{"compound": "K1 S4 Ta2", "space_group": "#44", "system": "no spin", "method": "r2SCAN+rVV10", "volume per atom [Å^3/atom]": 22}
{"compound": "Ba24 O40 Sn7 Ti1", "space_group": "#119", "method": "HSE06 hybrid DFT", "magnetic moment per atom [μB per atom]": 0.0}
{"compound": "Cu2BeSiTe4", "space_group": "I-42m", "method": "HSE06+D3", "theoretical lowest direct bandgap [eV]": 1.16, "theoretical band-gap energy (incl. SOC) [eV]": 0.69, "calculated density [g/cm3]": 5.85, "E_hull (compound itself excluded from the hull) [meV atom⁻¹]": 17}
{"compound": "Ni3 Pt1 Si4", "space_group": "#11", "system": "(011) slab, no spin", "method": "r2SCAN meta-GGA", "surface formation energy [J/m2]": 1.8}
{"compound": "Cd1 N1 Pr3", "space_group": "#221", "method": "r2SCAN meta-GGA", "minimum swap energy ΔE_swap over pairs of unlike atoms [eV]": 2.91}
{"compound": "O6 Pb1 Ti2", "space_group": "#12", "method": "r2SCAN+rVV10", "calculated density [g/cm3]": 6.16, "E_hull (compound itself excluded from the hull) [meV atom⁻¹]": 20, "cohesive energy of the solid [eV/atom]": 5.91}
{"compound": "Ir1 P1 Se1", "space_group": "#198", "system": "(100) slab", "method": "r2SCAN meta-GGA", "surface formation energy [J/m2]": 1.5}
{"compound": "Al1 Cu1 Hg2 Te4", "space_group": "#121", "method": "the study of doping limits (r2SCAN, against HSE06's band edges)", "depth of the n-type pinning level below the bottom of the conduction band [eV]": 0.22, "p-type doping limit above the VBM [eV]": 0.15, "min(n-type doping limit below CBM, p-type doping limit above VBM) [eV]": 0.15}
{"compound": "Rh16W7O44(ClO4)", "space_group": "Fmmm", "method": "r2SCAN meta-GGA", "calculated density [g/cm3]": 7.95, "E_hull (compound itself excluded from the hull) [meV atom⁻¹]": 114, "cohesive energy of the solid [eV/atom]": 5.23}
{"compound": "O4 V2 Zn1", "space_group": "#227", "method": "r2SCAN meta-GGA", "formation enthalpy [eV/atom]": -2.4}
{"compound": "GeO", "space_group": "P212121", "method": "r2SCAN meta-GGA", "high-frequency dielectric constant ε∞ (r2SCAN)": 6.38}
{"compound": "As3 Cs1 Hf2 O12", "space_group": "#167", "method": "r2SCAN+rVV10", "formation enthalpy [eV/atom]": -2.3}
{"compound": "MgCrTi(PO4)3", "space_group": "R3c", "method": "r2SCAN+U", "remark": "the magnetic order is undecided", "magnetic moment per atom [μB per atom]": 0.2}
{"compound": "S5 Ta1", "space_group": "#11", "method": "r2SCAN+rVV10", "calculated density [g/cm3]": 4.41, "E_hull (compound itself excluded from the hull) [meV atom⁻¹]": 101, "cohesive energy of the solid [eV/atom]": 4.50, "Fermi-level density of states [per eV per atom]": 0.27}
{"compound": "ordered W0.8Mo0.2", "space_group": "#87", "method": "r2SCAN meta-GGA", "modulus of rigidity [GPa]": 153, "elastic modulus (E) [GPa]": 395}
{"compound": "Ba8 Ge7 O24 Si1", "space_group": "#1", "method": "HSE06 hybrid DFT", "formation enthalpy [eV/atom]": -2.4}
{"compound": "Mn1 O6 Sn2", "space_group": "#60", "method": "HSE06 hybrid DFT", "remark": "the magnetic order is undecided", "magnetic moment per atom [μB per atom]": 0.0}
{"compound": "β-gallium(II) sulfide", "space_group": "#194", "method": "G0W0 with the Wannier-Mott model (from r2SCAN)", "remark": "with the binding by the Wannier-Mott model", "G0W0-BSE energy of the first direct exciton [eV]": 3.00}
{"compound": "Cs1 Ge4 Pt4", "space_group": "#87", "system": "(310) slab", "method": "r2SCAN meta-GGA", "surface formation energy [J/m2]": 0.7}
{"compound": "Bi1 La1 O3", "space_group": "#161", "method": "HSE06 hybrid DFT", "theoretical lowest direct bandgap [eV]": 4.48}
{"compound": "Pd (palladium)", "space_group": "#225", "method": "r2SCAN meta-GGA", "average surface energy of the equilibrium crystal shape [J/m2]": 1.645, "proportion of the equilibrium particle surface occupied by the dominant facet type [%]": 50, "particle flatness (Wulff model)": 1, "elongation of the Wulff shape": 1, "equilibrium morphology sphericity": 0.95, "formation energy ΔEf for a 5 nm crystallite [eV/atom]": 0.195, "measured": "mean surface energy 2.1 J/m² (fcc)"}
{"compound": "O15 Sr5 Ta4", "space_group": "#164", "method": "HSE06 hybrid DFT", "theoretical bandgap [eV]": 4.5, "measured": "band gap 4.75 eV (hexagonal, powder)"}
{"compound": "Rb2SiF6 (rubidium hexafluorosilicate)", "space_group": "#225", "method": "r2SCAN+rVV10, averaged at 300 K", "⟨mh*⟩ [m_0]": 16.62}
{"compound": "Y16Rh15As", "space_group": "Fm-3m", "system": "(331) surface", "method": "r2SCAN meta-GGA", "surface formation energy [J/m2]": 1.4}
{"compound": "Ge1 K2 Te4 Zn1", "space_group": "#121", "method": "an optimally tuned hybrid (PBE-based)", "tuned short-range exact-exchange admixture [%]": 33.6, "⟨r²⟩ − ⟨r⟩² of the Wannier function used for tuning [Å²]": 2.90}
{"compound": "Co15 Fe2 Y2", "space_group": "#166", "method": "r2SCAN meta-GGA", "volume per atom [Å^3/atom]": 13}
{"compound": "SrGa2O4 (strontium gallate)", "space_group": "#14", "method": "r2SCAN meta-GGA", "formation enthalpy [eV/atom]": -2.5}
{"compound": "LaFeGe3", "space_group": "I4mm", "method": "r2SCAN meta-GGA", "magnetic moment per atom [μB per atom]": 0.2}
{"compound": "Pd3 S8", "space_group": "#148", "method": "r2SCAN+rVV10", "volume per atom [Å^3/atom]": 18}
{"compound": "ThTe2Br2", "space_group": "C2/m", "method": "r2SCAN+rVV10", "modulus of rigidity [GPa]": 11, "elastic modulus (E) [GPa]": 28}
{"compound": "Ag1 In1 Mg2 Te4", "space_group": "#121", "method": "r2SCANh", "magnetic moment per atom [μB per atom]": 0.0}
{"compound": "MgIn2Se4 (magnesium indium selenide)", "space_group": "#166", "method": "r2SCAN+rVV10", "volume per atom [Å^3/atom]": 27}